Calculations on the reaction C4H9S* → C4H8 + SH* at a full inhibitor layer of butanethiol (bound by BuSH → C4H9S* + ½ H2; 6.1 per nm²) on clean Cu(111) (cell footprint 1.48 nm²) with RPBE//r²SCAN+rVV10 (remark: r2SCAN+rVV10 missed its lab check on layers' densities and losses) yield a reaction energy after desorption of the gaseous product of -0.13 eV. With r²SCAN+rVV10, we obtain for atomic Cl adsorbed on Mo(110), with half a layer of O in threefold hollows (2×1) (adsorbate loading of 0.89 per nm²) a d_min(Cl_ads-Mo_surf) of 2.47 angstrom.